| Formula | System | Theory | Mean bond length from Cr to the ligand's carbonyl O [Å] | Mean bond length from Cr to hydroxide [Å] | Mean bond length from Cr to water [Å] | Number of hydrogen bonds donated to the outer waters | Number of hydrogen bonds accepted from the outer waters |
|---|---|---|---|---|---|---|---|
| [Cr(C5H7O2)(OH)(H2O)3]⁺(aq) | octahedral, quartet, ligand bound by 2 carbonyl O; ligand, in any protonation state: acetylacetonate | B3LYP-D4/C-PCM with 12 explicit outer waters | 1.960 | 1.920 | 2.044 | 7 | 5 |